Compound	System	Method	Remark	Result
gas-phase reaction AlH(CH₃)₂ + H₂O₂ → Al(CH₃)₂(OOH) + H₂	-	r2SCAN-D4//ωB97X-D3(BJ)	the same calculation in ωB97M-V missed its lab check on activation energies	activation enthalpy at 298 K relative to the separated reactants on the singlet surface -45.4 kJ/mol
gas-phase reaction InH2(OiPr) → InH3 + Me2CO	-	ωB97M-V//PBE0-D3(BJ)	not checked against measurements	one-step activation enthalpy at 298 K 93.4 kJ/mol; Gibbs activation energy of the one-step reaction at 298 K and 1 bar 97 kJ/mol; Gibbs activation energy of the one-step reaction at 500 K and 1 bar 99 kJ/mol; Gibbs activation energy of the one-step reaction at 700 K and 1 bar 101 kJ/mol
gas-phase reaction Ru(C2H5)Cp(CO)2 + Si(OH)(NH2)3 → Ru(OSi(NH2)3)(C2H5)(CO)2 + CpH	second reactant: a molecular model of a silanol on nitride; surface modeled: silicon nitride	PBE0-D3(BJ)//ωB97X-D3(BJ)	not checked against measurements; the saddle lies below the separated products; another of the model's groups binds in the highest saddle, which may lie too low; part of the path wasn't followed, so the barrier may be higher	activation enthalpy at 298 K relative to the separated reactants on the singlet surface 64.2 kJ/mol
gas-phase reaction SbH2(vinyl) → SbH3 + C2H2	-	CCSD(T)//PBE0-D3(BJ)	not checked against measurements	one-step activation enthalpy at 298 K 297.6 kJ/mol